crystal; space group; method; result
rhombohedral Zr4Ir3; No. 166; DFT (r2SCAN); "N(E_F) with SOC 0.55 per eV per atom; spin-orbit-corrected cohesive energy E_coh 6.75 eV atom⁻¹"
tetragonal MgPd2Au; No. 123; DFT (r2SCAN); N(E_F) with SOC 0.46 per eV per atom
SbAs3; R-3m; r2SCAN+rVV10; N(E_F) with SOC 0.11 per eV per atom
monoclinic ordered PtIn0.5Ga0.5; No. 11; DFT (r2SCAN); N(E_F) with SOC 0.26 per eV per atom